Relaxed structures from a DFT study of a Ga vacancy near the interface of pseudomorphic Al0.5Ga0.5N on GaN(0001)

They can include metastable forms and reference structures, such as a clean host or a free molecule. Learned potentials proposed many of the starting structures, and made any amorphous part.

A periodic cell (Al40Ga119N160, charge +4, net moment 1 μB), relaxed in r2SCAN:
319
Lattice="12.7344 0 0 0 11.0283 0 0 0 25.6158" pbc="T T T"
N 0.004 1.833 0.73
N 3.18 1.828 0.687
N 6.371 1.833 0.749
N 9.553 1.831 0.686
N 1.589 4.592 0.688
N 7.957 4.59 0.705
N 11.148 4.592 0.73
N 0.003 7.345 0.689
N 3.187 7.347 0.734
N 6.367 7.347 0.69
N 9.557 7.348 0.734
N 1.597 10.1 0.734
N 4.774 10.095 0.692
N 7.962 10.1 0.734
N 11.145 10.102 0.686
N 4.78 4.59 0.752
Ga 1.593 0.91 1.331
Ga 4.764 0.901 1.309
Ga 7.975 0.909 1.323
Ga 11.144 0.908 1.319
Ga 0.006 3.671 1.33
Ga 3.17 3.662 1.31
Ga 6.374 3.672 1.335
Ga 9.558 3.664 1.311
Ga 1.59 6.427 1.326
Ga 4.78 6.439 1.328
Ga 7.958 6.436 1.317
Ga 11.154 6.431 1.334
Ga 3.187 9.182 1.341
Ga 6.364 9.18 1.326
Ga 9.563 9.188 1.333
Ga 12.732 9.18 1.323
N 1.592 0.901 3.301
N 4.766 0.891 3.29
N 7.976 0.899 3.3
N 11.146 0.908 3.294
N 0.004 3.663 3.3
N 3.17 3.655 3.293
N 9.564 3.662 3.293
N 1.601 6.425 3.308
N 4.781 6.431 3.31
N 7.962 6.439 3.304
N 11.153 6.425 3.305
N 0.003 9.178 3.298
N 3.187 9.167 3.319
N 6.369 9.171 3.311
N 9.562 9.184 3.304
N 6.373 3.664 3.364
Ga 6.369 1.775 3.845
Ga 4.736 4.599 3.846
Ga 0.003 1.825 3.907
Ga 3.176 1.814 3.896
Ga 9.565 1.824 3.905
Ga 1.582 4.589 3.905
Ga 8.004 4.609 3.857
Ga 11.157 4.588 3.905
Ga 0.009 7.346 3.917
Ga 3.189 7.336 3.933
Ga 6.367 7.341 3.926
Ga 9.569 7.351 3.906
Ga 1.592 10.092 3.914
Ga 4.773 10.084 3.914
Ga 7.969 10.086 3.906
Ga 11.154 10.102 3.911
N 0.008 1.824 5.884
N 3.184 1.809 5.87
N 6.369 1.792 5.885
N 9.556 1.828 5.885
N 1.591 4.587 5.878
N 4.759 4.568 5.891
N 7.98 4.598 5.896
N 11.147 4.586 5.885
N 0.016 7.34 5.892
N 3.225 7.304 5.945
N 6.358 7.321 5.932
N 9.563 7.345 5.884
N 1.605 10.081 5.891
N 4.778 10.086 5.893
N 7.961 10.09 5.888
N 11.154 10.103 5.884
Ga 6.376 3.651 6.051
Ga 1.588 0.892 6.496
Ga 4.757 0.89 6.476
Ga 7.982 0.896 6.478
Ga 11.155 0.908 6.5
Ga 3.164 3.641 6.456
Ga 0.004 3.66 6.491
Ga 9.574 3.658 6.482
Ga 1.596 6.417 6.511
Ga 4.8 6.365 6.54
Ga 7.98 6.446 6.489
Ga 11.158 6.426 6.496
Ga 0.006 9.178 6.505
Ga 3.188 9.16 6.509
Ga 6.369 9.181 6.496
Ga 9.569 9.187 6.49
N 2.98 3.549 8.386
N 1.59 0.89 8.472
N 4.756 0.897 8.456
N 7.97 0.93 8.457
N 11.14 0.929 8.469
N 9.548 3.672 8.457
N 12.732 3.664 8.467
N 1.603 6.427 8.484
N 11.154 6.432 8.471
N 7.981 6.474 8.464
N 3.195 9.136 8.485
N 0.002 9.186 8.472
N 6.365 9.194 8.472
N 9.568 9.21 8.463
N 4.823 6.248 8.69
Ga 0.002 1.828 9.106
Ga 3.168 1.794 9.114
Ga 9.572 1.839 9.123
Ga 1.56 4.615 9.112
Ga 11.186 4.607 9.108
Ga 0.005 7.363 9.115
Ga 9.617 7.406 9.116
Ga 1.586 10.084 9.111
Ga 4.749 10.056 9.124
Ga 7.993 10.085 9.113
Ga 11.165 10.127 9.11
Ga 6.354 1.495 9.199
Ga 8.253 4.786 9.207
Ga 3.135 7.336 9.186
Ga 6.466 7.423 9.168
N 5.192 5.07 9.331
N 5.041 4.949 10.595
N 6.35 1.866 11.041
N 3.187 1.849 11.056
N 9.556 1.866 11.061
N 12.73 1.86 11.064
N 1.582 4.634 11.058
N 7.99 4.637 11.058
N 11.132 4.621 11.058
N 3.143 7.406 11.106
N 6.404 7.43 11.079
N 9.552 7.38 11.063
N 12.733 7.367 11.064
N 1.58 10.123 11.064
N 4.774 10.144 11.066
N 11.146 10.131 11.059
N 7.962 10.151 11.059
Ga 6.413 3.698 11.624
Ga 1.548 0.902 11.721
Ga 7.998 0.942 11.733
Ga 11.145 0.928 11.728
Ga 9.581 3.679 11.749
Ga 12.688 3.687 11.722
Ga 11.144 6.461 11.722
Ga 4.767 6.615 11.71
Ga 3.164 9.247 11.741
Ga 9.562 9.222 11.72
Ga 12.722 9.201 11.729
Ga 6.378 9.265 11.748
Ga 4.751 0.93 11.757
Ga 2.913 3.55 11.802
Ga 1.565 6.469 11.759
Ga 7.976 6.496 11.761
N 6.369 3.734 13.551
N 4.802 6.471 13.615
N 4.74 0.925 13.68
N 11.105 0.924 13.675
N 1.619 0.959 13.651
N 7.98 0.969 13.651
N 0.024 3.717 13.652
N 3.142 3.679 13.667
N 9.51 3.68 13.677
N 1.551 6.437 13.692
N 7.925 6.441 13.681
N 11.167 6.473 13.655
N 3.212 9.236 13.666
N 6.332 9.201 13.682
N 9.575 9.234 13.653
N 12.698 9.193 13.679
Al 3.176 1.836 14.301
Ga 6.361 1.871 14.281
Al 9.55 1.858 14.287
Ga 12.726 1.858 14.303
Al 1.562 4.632 14.302
Ga 4.776 4.628 14.274
Al 7.949 4.62 14.261
Ga 11.135 4.624 14.306
Ga 3.172 7.38 14.301
Al 6.366 7.38 14.28
Ga 9.556 7.382 14.305
Al 12.721 7.379 14.291
Ga 1.581 10.128 14.307
Al 4.772 10.128 14.296
Ga 7.96 10.134 14.306
Al 11.138 10.131 14.283
N 7.908 4.588 16.138
N 3.144 1.837 16.165
N 9.511 1.836 16.161
N 0.024 1.872 16.238
N 6.39 1.883 16.216
N 1.553 4.59 16.168
N 4.798 4.629 16.206
N 11.164 4.628 16.239
N 6.323 7.35 16.153
N 12.694 7.35 16.167
N 3.211 7.385 16.233
N 9.572 7.386 16.239
N 1.616 10.144 16.242
N 4.738 10.111 16.168
N 7.982 10.146 16.238
N 11.103 10.107 16.162
Al 1.588 0.937 16.827
Ga 4.765 0.933 16.829
Al 7.958 0.943 16.817
Ga 11.127 0.928 16.829
Ga 3.17 3.689 16.829
Al 6.364 3.698 16.817
Ga 9.53 3.687 16.823
Al 12.73 3.692 16.826
Ga 1.576 6.448 16.831
Ga 7.942 6.442 16.82
Al 4.775 6.453 16.818
Al 11.141 6.453 16.825
Al 3.184 9.211 16.823
Ga 6.354 9.202 16.83
Al 9.551 9.211 16.823
Ga 12.717 9.202 16.831
N 1.623 0.952 18.706
N 7.985 0.953 18.699
N 0.029 3.708 18.705
N 6.394 3.709 18.696
N 4.806 6.461 18.698
N 11.172 6.465 18.705
N 3.215 9.221 18.703
N 9.58 9.222 18.704
N 4.741 0.914 18.77
N 11.105 0.913 18.772
N 3.15 3.67 18.769
N 9.51 3.67 18.767
N 1.557 6.426 18.772
N 7.921 6.423 18.765
N 6.331 9.181 18.771
N 12.698 9.183 18.774
Al 9.539 1.847 19.349
Al 7.948 4.603 19.35
Al 6.358 7.358 19.349
Al 3.175 1.846 19.352
Ga 0.003 1.853 19.355
Ga 6.371 1.856 19.355
Al 1.583 4.603 19.351
Ga 4.78 4.611 19.357
Ga 11.143 4.611 19.353
Ga 3.189 7.367 19.354
Ga 9.552 7.367 19.352
Al 12.725 7.36 19.351
Ga 1.596 10.124 19.354
Al 4.767 10.117 19.35
Ga 7.962 10.126 19.352
Al 11.133 10.117 19.351
N 3.147 1.824 21.239
N 9.511 1.824 21.236
N 1.556 4.58 21.237
N 7.919 4.58 21.237
N 6.329 7.336 21.237
N 12.697 7.337 21.237
N 4.738 10.096 21.237
N 11.105 10.094 21.237
N 0.029 1.861 21.307
N 6.396 1.863 21.309
N 4.805 4.618 21.309
N 11.17 4.618 21.307
N 3.214 7.375 21.307
N 9.577 7.375 21.306
N 1.621 10.132 21.306
N 7.987 10.134 21.306
Al 1.594 0.925 21.875
Ga 4.765 0.919 21.876
Al 7.961 0.927 21.877
Ga 11.131 0.919 21.872
Al 0.002 3.683 21.874
Ga 3.172 3.676 21.877
Al 6.37 3.684 21.88
Ga 9.538 3.676 21.875
Ga 1.581 6.433 21.873
Al 4.778 6.44 21.878
Ga 7.948 6.432 21.875
Al 11.145 6.441 21.874
Al 3.186 9.198 21.874
Ga 6.356 9.19 21.872
Al 9.553 9.198 21.874
Ga 12.723 9.19 21.873
N 1.627 0.938 23.77
N 4.743 0.898 23.84
N 7.993 0.939 23.775
N 11.108 0.899 23.832
N 0.036 3.697 23.77
N 3.151 3.657 23.84
N 6.402 3.697 23.78
N 9.515 3.657 23.837
N 1.558 6.414 23.833
N 7.925 6.412 23.838
N 4.811 6.452 23.776
N 11.178 6.455 23.77
N 3.22 9.21 23.77
N 6.333 9.169 23.834
N 9.586 9.211 23.77
N 12.701 9.17 23.834
Ga 0.005 1.84 24.384
Al 3.179 1.834 24.395
Ga 6.372 1.84 24.391
Al 9.55 1.835 24.394
Al 1.587 4.595 24.396
Ga 4.78 4.597 24.393
Al 7.957 4.594 24.403
Ga 11.149 4.599 24.384
Ga 3.186 7.355 24.386
Al 6.365 7.35 24.397
Ga 9.558 7.355 24.386
Al 12.733 7.351 24.397
Ga 1.597 10.11 24.387
Al 4.772 10.103 24.398
Ga 7.963 10.108 24.386
Al 11.141 10.107 24.395

A periodic cell (Al40Ga119N160, charge +4, net moment 1 μB), relaxed in HSE06:
319
Lattice="12.7344 0 0 0 11.0283 0 0 0 25.6158" pbc="T T T"
N 0.014 1.849 0.736
N 3.188 1.844 0.689
N 9.563 1.843 0.685
N 1.6 4.601 0.688
N 7.967 4.599 0.703
N 11.162 4.604 0.732
N 0.01 7.357 0.688
N 3.19 7.361 0.732
N 6.375 7.362 0.685
N 9.568 7.362 0.727
N 1.601 10.121 0.733
N 4.78 10.115 0.686
N 7.972 10.116 0.727
N 11.152 10.116 0.685
N 6.377 1.847 0.752
N 4.789 4.603 0.752
Ga 1.604 0.929 1.338
Ga 4.769 0.919 1.312
Ga 7.984 0.923 1.319
Ga 11.153 0.922 1.317
Ga 0.02 3.687 1.339
Ga 3.179 3.677 1.311
Ga 6.384 3.686 1.333
Ga 9.571 3.677 1.307
Ga 1.594 6.434 1.322
Ga 7.969 6.449 1.301
Ga 11.162 6.444 1.331
Ga 4.787 6.456 1.319
Ga 0.006 9.194 1.318
Ga 3.192 9.202 1.328
Ga 6.372 9.201 1.31
Ga 9.57 9.201 1.327
N 1.611 0.933 3.316
N 4.771 0.92 3.301
N 7.987 0.922 3.298
N 11.16 0.927 3.294
N 0.031 3.687 3.318
N 3.189 3.678 3.3
N 9.586 3.679 3.291
N 1.603 6.428 3.306
N 11.164 6.441 3.304
N 4.789 6.461 3.299
N 7.98 6.457 3.283
N 0.014 9.195 3.296
N 3.193 9.203 3.3
N 6.379 9.206 3.289
N 9.572 9.203 3.299
N 6.388 3.687 3.374
Ga 6.38 1.794 3.847
Ga 4.75 4.632 3.841
Ga 8.029 4.632 3.844
Ga 0.013 1.846 3.913
Ga 9.578 1.842 3.904
Ga 3.192 1.851 3.925
Ga 1.613 4.601 3.936
Ga 11.177 4.607 3.91
Ga 0.018 7.362 3.914
Ga 3.181 7.37 3.897
Ga 6.39 7.374 3.888
Ga 9.581 7.37 3.899
Ga 1.599 10.119 3.908
Ga 4.783 10.106 3.906
Ga 7.979 10.109 3.899
Ga 11.164 10.12 3.908
N 0.016 1.849 5.891
N 6.379 1.825 5.89
N 9.569 1.847 5.885
N 3.207 1.869 5.933
N 1.659 4.586 5.949
N 4.795 4.628 5.889
N 8.012 4.619 5.882
N 11.182 4.601 5.893
N 0.025 7.355 5.892
N 3.19 7.363 5.874
N 6.398 7.37 5.866
N 9.577 7.362 5.88
N 1.604 10.124 5.886
N 4.787 10.111 5.888
N 7.976 10.12 5.881
N 11.162 10.121 5.882
Ga 6.401 3.688 6.009
Ga 4.796 6.474 6.441
Ga 1.596 0.927 6.499
Ga 4.777 0.908 6.488
Ga 7.992 0.921 6.479
Ga 11.164 0.923 6.502
Ga 0.038 3.677 6.511
Ga 3.261 3.692 6.541
Ga 9.599 3.675 6.479
Ga 1.609 6.441 6.51
Ga 11.167 6.442 6.498
Ga 7.985 6.466 6.469
Ga 0.013 9.197 6.498
Ga 3.183 9.198 6.49
Ga 6.387 9.206 6.488
Ga 9.576 9.203 6.483
N 4.78 6.697 8.383
N 1.587 0.93 8.474
N 4.756 0.889 8.468
N 7.968 0.939 8.462
N 11.145 0.933 8.473
N 0.063 3.674 8.488
N 9.58 3.671 8.458
N 1.596 6.421 8.486
N 11.151 6.431 8.475
N 7.973 6.46 8.451
N 3.161 9.195 8.469
N 6.386 9.209 8.469
N 9.57 9.208 8.459
N 12.732 9.191 8.468
N 3.372 3.729 8.698
Ga 9.572 1.837 9.126
Ga 12.729 1.839 9.127
Ga 11.217 4.603 9.112
Ga -0.001 7.364 9.113
Ga 3.128 7.373 9.117
Ga 6.414 7.383 9.114
Ga 9.605 7.403 9.108
Ga 4.755 10.039 9.107
Ga 1.565 10.106 9.11
Ga 7.996 10.082 9.106
Ga 11.159 10.126 9.109
Ga 6.352 1.478 9.219
Ga 3.164 1.719 9.171
Ga 1.587 4.634 9.187
Ga 8.293 4.791 9.202
N 4.563 3.98 9.343
N 4.597 4.173 10.595
N 7.929 4.601 11.032
N 3.141 1.772 11.085
N 6.351 1.791 11.069
N 9.536 1.839 11.065
N 12.706 1.835 11.078
N 1.523 4.606 11.105
N 11.102 4.593 11.061
N 3.143 7.346 11.066
N 9.528 7.345 11.06
N 12.717 7.348 11.065
N 6.369 7.354 11.054
N 1.555 10.094 11.064
N 4.763 10.093 11.061
N 7.957 10.108 11.058
N 11.129 10.108 11.061
Ga 6.379 3.63 11.623
Ga 1.527 0.883 11.739
Ga 7.99 0.898 11.743
Ga 11.126 0.905 11.734
Ga 3.012 3.592 11.725
Ga 9.551 3.651 11.746
Ga 12.672 3.663 11.74
Ga 11.128 6.433 11.719
Ga 3.137 9.227 11.726
Ga 6.376 9.232 11.735
Ga 9.554 9.187 11.721
Ga 12.701 9.178 11.732
Ga 4.729 0.882 11.765
Ga 1.542 6.436 11.761
Ga 7.953 6.455 11.754
Ga 4.754 6.747 11.796
N 3.134 3.657 13.642
N 6.351 3.706 13.55
N 4.787 6.452 13.642
N 1.597 0.932 13.665
N 4.726 0.894 13.687
N 7.969 0.938 13.66
N 11.089 0.9 13.681
N 0.001 3.69 13.668
N 9.49 3.658 13.675
N 1.54 6.418 13.694
N 7.91 6.415 13.676
N 11.152 6.448 13.655
N 3.197 9.204 13.655
N 6.322 9.169 13.674
N 9.562 9.206 13.655
N 12.684 9.17 13.682
Al 3.156 1.826 14.287
Ga 6.348 1.842 14.284
Al 9.535 1.835 14.291
Ga 12.71 1.835 14.312
Al 1.558 4.595 14.287
Ga 4.751 4.585 14.277
Al 7.929 4.593 14.263
Ga 11.121 4.601 14.31
Ga 3.14 7.363 14.323
Al 6.368 7.358 14.3
Ga 9.546 7.357 14.306
Al 12.705 7.355 14.293
Ga 1.567 10.107 14.312
Al 4.757 10.1 14.295
Ga 7.952 10.108 14.31
Al 11.123 10.108 14.288
N 7.899 4.572 16.141
N 3.136 1.823 16.16
N 9.502 1.821 16.165
N 0.012 1.853 16.245
N 6.379 1.866 16.218
N 1.546 4.574 16.161
N 4.789 4.613 16.208
N 11.151 4.612 16.243
N 6.318 7.333 16.164
N 12.685 7.333 16.17
N 3.2 7.368 16.244
N 9.561 7.368 16.24
N 1.607 10.124 16.245
N 4.729 10.09 16.168
N 7.971 10.127 16.242
N 11.094 10.09 16.167
Al 1.582 0.923 16.825
Ga 4.751 0.917 16.825
Al 7.949 0.927 16.819
Ga 11.117 0.912 16.833
Ga 3.158 3.671 16.828
Al 6.355 3.682 16.819
Ga 9.52 3.671 16.826
Al 12.723 3.678 16.824
Ga 1.562 6.425 16.833
Al 4.768 6.435 16.823
Ga 7.935 6.423 16.827
Al 11.132 6.437 16.828
Al 3.176 9.197 16.831
Ga 6.344 9.187 16.836
Al 9.543 9.195 16.826
Ga 12.708 9.185 16.833
N 1.618 0.942 18.706
N 7.98 0.943 18.701
N 0.024 3.699 18.705
N 6.389 3.7 18.698
N 4.801 6.451 18.702
N 11.166 6.455 18.707
N 3.21 9.211 18.709
N 9.574 9.212 18.707
N 4.736 0.905 18.768
N 11.1 0.904 18.775
N 3.146 3.661 18.769
N 9.505 3.662 18.769
N 1.552 6.417 18.774
N 7.917 6.414 18.769
N 6.327 9.173 18.776
N 12.694 9.175 18.776
Ga 0 1.846 19.353
Al 3.17 1.837 19.351
Ga 6.367 1.847 19.354
Al 9.534 1.838 19.35
Al 1.577 4.593 19.352
Ga 4.775 4.602 19.358
Al 7.942 4.593 19.352
Ga 11.141 4.602 19.352
Al 6.353 7.349 19.352
Ga 3.184 7.358 19.355
Ga 9.55 7.359 19.354
Al 12.719 7.351 19.352
Ga 1.591 10.117 19.355
Al 4.761 10.109 19.352
Ga 7.959 10.119 19.354
Al 11.128 10.108 19.352
N 3.147 1.823 21.238
N 9.512 1.823 21.238
N 1.556 4.578 21.238
N 7.92 4.578 21.24
N 6.329 7.335 21.239
N 12.697 7.336 21.238
N 4.738 10.095 21.239
N 11.105 10.093 21.238
N 0.028 1.86 21.306
N 6.394 1.862 21.308
N 4.804 4.616 21.31
N 11.169 4.615 21.306
N 3.212 7.373 21.308
N 9.577 7.373 21.307
N 1.619 10.131 21.307
N 7.986 10.133 21.307
Al 1.595 0.927 21.874
Ga 4.763 0.919 21.875
Al 7.962 0.928 21.876
Ga 11.131 0.918 21.872
Al 0.004 3.683 21.873
Ga 3.171 3.675 21.876
Al 6.37 3.683 21.88
Ga 9.539 3.675 21.874
Ga 1.579 6.431 21.873
Al 4.778 6.44 21.878
Ga 7.947 6.431 21.875
Al 11.146 6.44 21.873
Al 3.186 9.198 21.874
Ga 6.355 9.189 21.871
Al 9.555 9.198 21.873
Ga 12.722 9.188 21.873
N 1.63 0.946 23.771
N 4.746 0.907 23.838
N 7.996 0.947 23.775
N 11.114 0.906 23.832
N 0.04 3.702 23.77
N 3.155 3.663 23.839
N 6.405 3.702 23.781
N 9.521 3.664 23.837
N 1.561 6.419 23.832
N 7.93 6.418 23.837
N 4.813 6.457 23.777
N 11.183 6.459 23.77
N 3.221 9.217 23.771
N 6.337 9.177 23.831
N 9.59 9.217 23.768
N 12.705 9.176 23.833
Ga 0.01 1.848 24.387
Al 3.182 1.841 24.395
Ga 6.376 1.847 24.391
Al 9.555 1.842 24.393
Al 1.591 4.6 24.395
Ga 4.784 4.604 24.391
Al 7.962 4.599 24.4
Ga 11.156 4.605 24.384
Al 0.002 7.357 24.396
Ga 3.188 7.362 24.384
Al 6.368 7.358 24.392
Ga 9.564 7.362 24.381
Ga 1.599 10.12 24.385
Al 4.775 10.112 24.393
Ga 7.969 10.116 24.38
Al 11.145 10.114 24.394

A periodic cell (Al40Ga119N160, charge +4, net moment 1 μB), relaxed in HSE06:
319
Lattice="12.7344 0 0 0 11.0283 0 0 0 25.6158" pbc="T T T"
N 0.013 1.841 0.737
N 3.185 1.835 0.69
N 9.56 1.833 0.686
N 1.596 4.598 0.69
N 7.965 4.593 0.708
N 11.158 4.597 0.732
N 0.007 7.351 0.693
N 3.187 7.354 0.736
N 6.37 7.353 0.689
N 9.562 7.353 0.733
N 1.601 10.112 0.739
N 4.777 10.103 0.696
N 7.966 10.102 0.733
N 11.149 10.107 0.688
N 6.375 1.836 0.756
N 4.787 4.594 0.758
Ga 1.602 0.92 1.341
Ga 4.765 0.908 1.313
Ga 7.983 0.91 1.32
Ga 11.152 0.913 1.317
Ga 0.016 3.678 1.337
Ga 3.174 3.668 1.307
Ga 6.383 3.675 1.331
Ga 9.569 3.667 1.304
Ga 1.592 6.431 1.327
Ga 4.783 6.448 1.321
Ga 7.962 6.443 1.308
Ga 11.157 6.436 1.332
Ga 0.003 9.188 1.322
Ga 3.189 9.19 1.341
Ga 6.368 9.186 1.323
Ga 9.567 9.192 1.331
N 1.612 0.922 3.322
N 4.764 0.904 3.306
N 7.988 0.898 3.3
N 11.16 0.916 3.296
N 0.025 3.676 3.316
N 3.18 3.668 3.296
N 9.584 3.664 3.289
N 1.601 6.428 3.317
N 4.78 6.446 3.304
N 7.964 6.449 3.3
N 11.156 6.432 3.307
N 0.011 9.191 3.301
N 3.188 9.182 3.323
N 6.37 9.178 3.313
N 9.568 9.189 3.306
N 6.389 3.667 3.381
Ga 6.381 1.767 3.84
Ga 4.747 4.613 3.825
Ga 8.032 4.621 3.842
Ga 0.013 1.835 3.916
Ga 3.189 1.844 3.929
Ga 9.576 1.827 3.905
Ga 1.603 4.596 3.928
Ga 11.172 4.596 3.909
Ga 6.367 7.347 3.924
Ga 0.009 7.359 3.916
Ga 3.184 7.351 3.925
Ga 9.572 7.357 3.906
Ga 1.597 10.111 3.921
Ga 4.777 10.092 3.921
Ga 7.972 10.085 3.91
Ga 11.159 10.11 3.913
N 0.022 1.838 5.894
N 6.388 1.793 5.881
N 9.566 1.827 5.887
N 3.212 1.88 5.946
N 1.639 4.595 5.934
N 4.801 4.585 5.86
N 8.013 4.6 5.879
N 11.174 4.593 5.891
N 3.207 7.327 5.933
N 6.344 7.313 5.941
N 9.556 7.345 5.887
N 0.008 7.361 5.892
N 1.611 10.12 5.903
N 4.782 10.102 5.903
N 7.955 10.082 5.896
N 11.152 10.11 5.887
Ga 6.412 3.653 5.963
Ga 1.61 0.932 6.521
Ga 4.78 0.905 6.493
Ga 7.994 0.888 6.481
Ga 11.168 0.913 6.506
Ga 0.03 3.669 6.503
Ga 3.242 3.718 6.515
Ga 9.598 3.656 6.48
Ga 1.581 6.444 6.516
Ga 4.764 6.37 6.51
Ga 7.973 6.438 6.487
Ga 11.155 6.434 6.501
Ga 0.01 9.202 6.509
Ga 3.187 9.183 6.507
Ga 6.363 9.168 6.514
Ga 9.569 9.185 6.492
N 4.779 0.913 8.468
N 7.986 0.883 8.461
N 11.166 0.934 8.473
N 1.663 0.991 8.493
N 0.061 3.677 8.476
N 9.587 3.65 8.456
N 7.942 6.425 8.461
N 11.135 6.432 8.475
N 1.549 6.458 8.478
N 6.33 9.1 8.491
N 0.012 9.226 8.475
N 3.181 9.159 8.478
N 9.565 9.193 8.464
N 3.433 3.959 8.669
N 4.648 6.089 8.67
Ga 0.023 1.843 9.128
Ga 9.584 1.815 9.129
Ga 11.219 4.602 9.116
Ga 9.585 7.392 9.119
Ga 12.705 7.397 9.121
Ga 4.747 10.04 9.129
Ga 7.968 10.018 9.118
Ga 1.597 10.142 9.122
Ga 11.156 10.131 9.117
Ga 6.389 1.437 9.228
Ga 3.251 1.876 9.174
Ga 1.556 4.676 9.158
Ga 8.319 4.771 9.218
Ga 6.356 7.265 9.17
Ga 3.078 7.361 9.162
N 4.401 4.816 9.277
N 4.633 4.683 10.687
N 7.947 4.61 11.04
N 6.349 1.842 11.05
N 9.542 1.844 11.063
N 3.183 1.862 11.082
N 12.721 1.853 11.074
N 1.549 4.63 11.076
N 11.115 4.604 11.061
N 3.132 7.383 11.081
N 6.347 7.354 11.077
N 9.523 7.357 11.062
N 12.707 7.375 11.066
N 1.576 10.132 11.068
N 4.764 10.126 11.065
N 7.935 10.114 11.061
N 11.128 10.122 11.063
Ga 6.359 3.685 11.607
Ga 1.566 0.931 11.727
Ga 7.988 0.911 11.741
Ga 11.14 0.919 11.735
Ga 3.101 3.686 11.692
Ga 12.702 3.681 11.732
Ga 11.127 6.448 11.722
Ga 4.727 6.503 11.679
Ga 3.155 9.226 11.734
Ga 6.349 9.208 11.739
Ga 9.547 9.203 11.723
Ga 12.714 9.208 11.732
Ga 4.736 0.914 11.762
Ga 9.563 3.657 11.752
Ga 1.541 6.463 11.755
Ga 7.943 6.471 11.758
N 6.352 3.722 13.541
N 3.148 3.684 13.627
N 4.783 6.446 13.601
N 4.732 0.913 13.681
N 7.971 0.95 13.655
N 11.097 0.914 13.679
N 1.61 0.953 13.656
N 0.011 3.706 13.659
N 9.498 3.668 13.676
N 1.539 6.432 13.687
N 7.912 6.426 13.677
N 11.154 6.462 13.655
N 3.201 9.222 13.66
N 6.319 9.18 13.676
N 9.563 9.219 13.654
N 12.69 9.188 13.68
Al 9.539 1.844 14.29
Al 3.165 1.853 14.275
Ga 6.352 1.861 14.277
Ga 12.721 1.85 14.304
Al 1.569 4.612 14.276
Ga 4.756 4.611 14.281
Al 7.931 4.605 14.258
Ga 11.129 4.614 14.306
Ga 3.165 7.366 14.293
Al 6.343 7.358 14.271
Ga 9.543 7.368 14.305
Al 12.71 7.37 14.289
Ga 1.577 10.125 14.305
Al 4.759 10.114 14.292
Ga 7.946 10.116 14.305
Al 11.127 10.12 14.285
N 7.901 4.579 16.137
N 6.314 7.339 16.149
N 3.14 1.837 16.152
N 9.505 1.828 16.164
N 0.016 1.863 16.24
N 6.383 1.876 16.214
N 1.551 4.583 16.155
N 4.793 4.62 16.214
N 11.155 4.621 16.24
N 12.687 7.343 16.167
N 3.204 7.376 16.229
N 9.562 7.376 16.239
N 1.609 10.136 16.241
N 4.732 10.103 16.166
N 7.972 10.135 16.239
N 11.096 10.099 16.165
Al 1.587 0.933 16.819
Ga 4.754 0.928 16.819
Al 7.951 0.934 16.815
Ga 11.121 0.921 16.828
Ga 3.162 3.681 16.824
Al 6.358 3.69 16.817
Ga 9.523 3.679 16.821
Al 12.728 3.688 16.819
Ga 1.569 6.436 16.822
Al 4.768 6.444 16.817
Ga 7.931 6.432 16.817
Al 11.134 6.446 16.823
Al 3.178 9.203 16.819
Ga 6.344 9.191 16.825
Al 9.544 9.203 16.823
Ga 12.712 9.195 16.828
N 1.621 0.947 18.702
N 7.981 0.947 18.7
N 0.026 3.704 18.702
N 6.391 3.703 18.699
N 4.801 6.457 18.699
N 11.167 6.46 18.706
N 3.21 9.215 18.702
N 9.575 9.217 18.705
N 4.738 0.91 18.765
N 11.102 0.908 18.774
N 3.147 3.666 18.768
N 9.507 3.666 18.768
N 1.554 6.422 18.768
N 7.916 6.418 18.764
N 6.327 9.176 18.77
N 12.695 9.18 18.773
Al 3.172 1.842 19.348
Al 9.535 1.842 19.347
Ga 0.002 1.85 19.349
Al 1.579 4.599 19.348
Al 7.943 4.598 19.349
Ga 11.142 4.606 19.349
Ga 3.185 7.363 19.35
Al 6.353 7.353 19.348
Ga 9.549 7.363 19.349
Al 12.721 7.356 19.347
Ga 1.594 10.121 19.349
Al 4.762 10.113 19.345
Ga 7.959 10.122 19.349
Al 11.129 10.112 19.349
Ga 6.367 1.851 19.352
Ga 4.777 4.607 19.354
N 3.148 1.823 21.239
N 9.512 1.823 21.238
N 1.556 4.579 21.237
N 7.919 4.579 21.239
N 6.329 7.335 21.238
N 12.697 7.337 21.236
N 4.738 10.095 21.236
N 11.105 10.093 21.238
N 0.028 1.86 21.305
N 6.394 1.861 21.309
N 4.804 4.616 21.31
N 11.169 4.616 21.306
N 3.212 7.374 21.307
N 9.576 7.373 21.306
N 1.62 10.131 21.306
N 7.985 10.132 21.306
Al 1.595 0.926 21.872
Ga 4.763 0.917 21.873
Al 7.961 0.926 21.875
Ga 11.131 0.918 21.869
Al 0.004 3.683 21.871
Ga 3.171 3.675 21.874
Al 6.37 3.683 21.879
Ga 9.538 3.675 21.872
Ga 1.579 6.432 21.87
Al 4.777 6.44 21.876
Ga 7.946 6.431 21.873
Al 11.146 6.441 21.871
Al 3.186 9.198 21.872
Ga 6.354 9.189 21.869
Al 9.553 9.197 21.871
Ga 12.723 9.189 21.87
N 1.629 0.941 23.771
N 4.745 0.9 23.841
N 7.994 0.941 23.777
N 11.113 0.902 23.833
N 0.039 3.698 23.77
N 3.154 3.659 23.841
N 6.404 3.697 23.783
N 9.519 3.66 23.839
N 1.56 6.416 23.833
N 7.927 6.414 23.839
N 4.811 6.453 23.778
N 11.181 6.456 23.771
N 3.22 9.213 23.772
N 6.334 9.172 23.833
N 9.588 9.213 23.77
N 12.704 9.173 23.834
Ga 0.009 1.843 24.385
Al 3.181 1.836 24.394
Ga 6.374 1.84 24.39
Al 9.553 1.836 24.391
Al 1.589 4.598 24.394
Ga 4.783 4.599 24.39
Al 7.96 4.595 24.4
Ga 11.154 4.601 24.381
Al 0 7.353 24.396
Ga 3.186 7.359 24.384
Al 6.366 7.353 24.392
Ga 9.561 7.358 24.382
Ga 1.599 10.115 24.387
Al 4.773 10.106 24.397
Ga 7.966 10.11 24.382
Al 11.143 10.109 24.393
